Computed values

| Crystal | Symmetry | System | Method | Volume [Å³ per atom] |
|---|---|---|---|---|
| In3GaN3Sb | Amm2, orthorhombic | - | HSE06 | 18 |
| ordered Hf0.5Zr0.5N | C2/m, monoclinic | +0.5% (001) biaxial strain | r2SCAN | 12 |
| GeTiO3 | Amm2, orthorhombic | - | MACE-MPA-0 (machine-learned potential) | 13 |
| ordered Ta0.3Nb0.7 | C2/m, monoclinic | +1% (010) biaxial strain | PET-MAD-S 1.6 (machine-learned potential) | 18 |
| UCo5Si3 | P4/mmm, tetragonal | +2.25% (001) biaxial strain | MACE-MPA-0 (machine-learned potential) | 13 |
| copper zinc germanium sulfide | Ama2, orthorhombic | - | r2SCAN | 19 |
| Zr3Pd4In2 | P-3m1 | at 3 GPa | HISS | 18 |
| ScTaN2O | P4mm | at 10 GPa | PBEsol | 12 |
| Rh3ReAs4 | Pm, monoclinic | +1% (001) biaxial strain | r2SCAN | 16 |
| FeTi2Si2 | C2/m, monoclinic | - | r2SCAN | 14 |
| CdSn2O2Cl2 | C2/m | - | rev-vdW-DF2 | 21 |
| Ni8FeCo | Cmmm, orthorhombic | - | PBEsol | 10 |
| Zr3B4 | Immm, orthorhombic | - | PBEsol | 12 |
| Sc3Ni2Cd | P4/mmm, tetragonal | - | HSEsol | 17 |
| COTe | R3m, rhombohedral | - | SevenNet-l3i5+D3(BJ) (machine-learned potential) | 26 |
| Pb3P4 | P-43m, cubic | - | PET-OMat-S (machine-learned potential) | 28 |
| ordered TiSi0.75Ge0.25 | P2/m, monoclinic | +1.5% strain applied along the [100] axis | PBEsol | 15 |
| Sr2FeWSe6 | Fm-3m, cubic | - | AM05 | 24 |
| MgCdZnHgS4 | Pmm2, orthorhombic | - | PET-OMAD-S (machine-learned potential) | 23 |
| TiOsFeAl | F-43m, cubic | +1.2% (001) biaxial strain | MACE-MPA-0 (machine-learned potential) | 14 |
| V2W3O12 | Pbcn | - | CHGNet 0.3.0 (machine-learned potential) | 18 |
| CuAuSn | I4/mmm, tetragonal | - | r2SCAN | 18 |
| Pb4SSeTe2 | Imma, orthorhombic | - | GFN1-xTB (tight binding) | 27 |
| In3AlSbP2As | Ima2, orthorhombic | - | PBEsol | 27 |
| Cs2Sb2TeSe3 | P1, triclinic | - | PET-OMat-S+D3(BJ) (machine-learned potential) | 41 |
| Ba2SrInO | P4/mmm | - | BLYP | 34 |
| Ti4MoCo | Cmmm, orthorhombic | - | HSE06 | 15 |
| CaSb4 | P21/c, monoclinic | - | r2SCAN | 37 |
| Hf3B2N | P-3m1, trigonal | +1.2% strain applied along the [0001] axis | PET-OMat-S (machine-learned potential) | 13 |
| yttrium nickel borocarbide | I4/mmm, tetragonal | - | SevenNet-l3i5 (machine-learned potential) | 11 |
| TiRu2Si | Fm-3m, cubic | -0.5% strain applied along the [110] axis | r2SCAN | 13 |
| C2H8FNOGe | P-1, triclinic | 4.5 GPa | r2SCAN+D3(BJ) | 8 |